* gas-phase bond fission of InHF<sub>2</sub> yielding InHF + F: ωB97M-V//ωB97X-D3(BJ) (remark: not checked against measurements) bond dissociation energy at 0 K 4.78 eV
* gas-phase dissociation MoOCl(OiPr) → MoO(OiPr) + Cl: B2GP-PLYP-D3(BJ)//ωB97X-D3(BJ) (remark: not checked against measurements) bond dissociation energy at 0 K 4.39 eV
* gas-phase dissociation Ga(allyl)Me → GaMe + allyl: B2GP-PLYP-D3(BJ)//ωB97X-D3(BJ) (remark: not checked against measurements) bond dissociation energy at 0 K 0.84 eV
* gas-phase dissociation SiMe(OEt) → SiMe + OEt: r2SCAN-D4//ωB97X-D3(BJ) (remark: not checked against measurements; a structure keeps a stray imaginary mode) bond dissociation energy at 0 K 4.44 eV